Calculated properties

With DFT (r2SCAN), we obtain for the B20 CoSi(001) / 4 atomic planes of bcc Ta(110) / B20 CoSi(001) junction (bottom/middle/top, surface cell ratio 5:12:5, ε$_{max}$ = 3.2%, in-plane rotation of close-packed rows between adjacent crystals 8° (lower interface), 8° (upper interface)) (remark: this method missed its lab check; an idealized interface) a work of adhesion (between the Ta and the upper CoSi) of 3.93 J/m².
With DFT (r2SCAN), we obtain for the CsCl-type IrAl(110) / N-terminated rock-salt TaN(111) (7 atomic planes) / CsCl-type IrAl(110) junction (bottom/middle/top, surface cell ratio 8:12:8, ε$_{max}$ = 3.2%, in-plane rotation of close-packed rows between adjacent crystals 7° (lower interface), 7° (upper interface)) (remark: this method missed its lab check; an idealized interface; a layer is distorted or partly rebuilt; a lower structure may exist) a work of adhesion (between the TaN and the upper IrAl) of 1.50 J/m².
Calculations on the hcp Ru(0001)/TiC(001)/hcp Ru(0001) sandwich with 4 atomic layers of rock-salt TiC (bottom/middle/top, surface cell ratio 15:10:15, ε$_{max}$ = 1.8%, in-plane rotation of close-packed rows between adjacent crystals 4° (lower interface), 4° (upper interface)) with RPBE (remark: the same calculation in r2SCAN missed its lab check; an idealized interface) yield a work of adhesion (between the TiC and the upper Ru) of 2.61 J/m².
With DFT (r2SCAN), we obtain for the hcp Ru(0001) / Mo-terminated W5Si3-type Mo5Si3(110) junction (bottom-to-top order, 16:3 surface-cell match, maximum strain 1.3%, 9° twist between close-packed rows of successive crystals) (remark: this method missed its lab check; an idealized interface; a lower structure may exist) a work of adhesion (between the lower Ru and the upper Mo5Si3) of 4.82 J/m².
Calculations on the hcp Ru(0001) / 4 atomic planes of bcc Mo(110) / hcp Ru(0001) junction (bottom/middle/top, surface cell ratio 15:14:15, ε$_{max}$ = 1.8%, in-plane rotation of close-packed rows between adjacent crystals 11° (lower interface), 11° (upper interface)) with RPBE (remark: the same calculation in r2SCAN missed its lab check; an idealized interface) yield a work of adhesion (between the Mo and the upper Ru) of 4.24 J/m².
With RPBE, we obtain for the body-centred cubic W(110) contact with a 3-atomic-layer rocksalt-structure TiN(111) interlayer, N-terminated (lowest layer listed first, matched at 10:9:10 surface cells, strain within 1.3%, close-packed rows parallel) (remark: the same calculation in r2SCAN missed its lab check; an idealized interface) a work of adhesion (between the TiN and the upper W) of 3.23 J/m².
With DFT (PBEsol), we obtain for the C54 TiSi2(001) / 4 atomic planes of bcc W(110) / C54 TiSi2(001) junction (stack read upward, surface cells matched 4:11:4, imposed strain up to 2.2%, close-packed-row misorientation 13° at the first interface and 13° at the second, lattice constants increasing from a to c) (remark: the same calculation in r2SCAN missed its lab check; an idealized interface) a work of adhesion (between the W and the upper TiSi2) of 4.46 J/m².
Calculations on the B20 CoSi(001) / 7 atomic planes of N-terminated rock-salt TiN(111) / B20 CoSi(001) junction (listed from the bottom up, matched at 5:12:5 surface cells, strained by up to 2.4%, each crystal's close-packed rows turned from the last one's by 7° then 7°) with DFT (r2SCAN) (remark: this method missed its lab check; an idealized interface) yield a work of adhesion (between the TiN and the upper CoSi) of 1.66 J/m².
Calculations on the bcc Mo(001) / Al-terminated CsCl-type NiAl(001) junction (bottom-to-top order, 4:5 surface-cell match, maximum strain 0.8%, 27° twist between close-packed rows of successive crystals) with DFT (PBEsol) (remark: the same calculation in r2SCAN missed its lab check; an idealized interface) yield a work of adhesion (between the lower Mo and the upper NiAl) of 3.70 J/m².
Calculations on the coincidence interface of Mo(110) with TiN(001) (matched at 12:10 surface cells, rotated by 26.2°, TiN strained by -1.9% and -4.1%) with r2SCAN+rVV10 (remark: the same calculation in r2SCAN missed its lab check; an idealized interface; the partner is strained, as a thick film wouldn't be) yield a work of adhesion of 2.82 J/m² and a work of separation (each face keeping its interfacial atoms) of 3.62 J/m².
Calculations on the coincidence interface of Al3Sc(111) with Si-terminated 3C-SiC(111) (domain-matched at 4:13 surface unit cells, 13.9° twist, SiC carrying strains of 4.1% and 4.1%) with RPBE (remark: the same calculation in r2SCAN missed its lab check; an idealized interface; the partner is strained, as a thick film wouldn't be; its electronic or magnetic state is unsure) yield a work of adhesion of 2.15 J/m².
With RPBE+D4, we obtain for Cu(111) under a methylated silica monolayer that faces it with 4 Si–H groups per Si8O12 cell (model low-k dielectric) (remark: not checked against measurements; an idealized interface) a work of adhesion of 0.348 J/m².